DFT results

TaMoSe2Te2 (space group P3m1); r²SCAN; electronic density of states near the Fermi level (within about 0.2 eV): 0.469 states/eV per atom
TiCu3 (space group I4/mmm), at the lattice parameters of TiAl3; HSE12s; electronic density of states near the Fermi level (within about 0.2 eV): 0.368 states/eV per atom; degree of spin polarisation around E_F: 24.60 %; largest on-site spin moment: 0.928 μB
HfPdGeSi (space group Pmn21); GGA-PBEsol; electronic density of states near the Fermi level (within about 0.2 eV): 0.388 states/eV per atom
Sc2SiGe (space group Amm2); MS2; electronic density of states near the Fermi level (within about 0.2 eV): 0.475 states/eV per atom; Fermi velocity averaged over the Fermi surface: 4.732 10⁵ m/s
TaNbMoP3 (space group Cm); r²SCAN; electronic density of states near the Fermi level (within about 0.2 eV): 0.372 states/eV per atom; unscreened plasma energy averaged over polarisation directions: 3.518 eV; ⟨ρλ⟩ (orientational average): 18.78 10⁻¹⁶ Ω m²
AgCu8 (space group I4/mmm); GGA-PBEsol (remark: doubtful: the k-mesh, or the interpolation on it, may be too coarse); electronic density of states near the Fermi level (within about 0.2 eV): 0.305 states/eV per atom
Au4Ag2ZnCd (space group I4/mmm), +2% uniaxial strain along [110]; LDA (VWN); electronic density of states near the Fermi level (within about 0.2 eV): 0.298 states/eV per atom
Sc3GeSe2 (space group Immm), +1.5% uniaxial deformation along [100]; r²SCAN; electronic density of states near the Fermi level (within about 0.2 eV): 0.334 states/eV per atom; elastic strain energy: 1.805 meV per atom; uniaxial normal stress (compression negative): 1.833 GPa
Ta3Mg (space group P4/mmm), at the lattice parameters of Ta3In; GAM; electronic density of states near the Fermi level (within about 0.2 eV): 0.789 states/eV per atom; Fermi velocity averaged over the Fermi surface: 3.560 10⁵ m/s
ScZrW4 (space group F-43m), -1.5% equibiaxial strain in (111); HSE; electronic density of states near the Fermi level (within about 0.2 eV): 0.556 states/eV per atom; elastic strain energy: 9.704 meV per atom; mean in-plane normal stress in the tension-positive convention: -5.862 GPa
MnNbPt2 (space group P4/mmm); GGA-PBEsol; electronic density of states near the Fermi level (within about 0.2 eV): 0.337 states/eV per atom; Fermi velocity averaged over the Fermi surface: 4.941 10⁵ m/s; degree of spin polarisation around E_F: -56.03 %; VRH shear modulus G: 139.0 GPa; VRH-averaged elastic modulus E: 350.5 GPa; stiffness matrix element C11: 359.4 GPa
Cu2GaIn3 (space group P-4m2); WC; electronic density of states near the Fermi level (within about 0.2 eV): 0.334 states/eV per atom
Ga2Al2N3Sb (space group Cmm2); revTPSS; electronic density of states near the Fermi level (within about 0.2 eV): 0.310 states/eV per atom
CaLaAuCu (space group F-43m); LDA; electronic density of states near the Fermi level (within about 0.2 eV): 0.665 states/eV per atom; Fermi velocity averaged over the Fermi surface: 4.662 10⁵ m/s; VRH shear modulus G: 24.93 GPa; VRH-averaged elastic modulus E: 66.82 GPa; stiffness matrix element C11: 98.74 GPa; stiffness matrix element C12: 55.09 GPa
V2ZnN (space group R-3m), at the lattice parameters of Ti2ZnN; r2SCAN+D3(BJ)-ATM; electronic density of states near the Fermi level (within about 0.2 eV): 0.634 states/eV per atom; Fermi velocity averaged over the Fermi surface: 2.993 10⁵ m/s
CaPdAl6 (space group P4/mmm); HSE; electronic density of states near the Fermi level (within about 0.2 eV): 0.257 states/eV per atom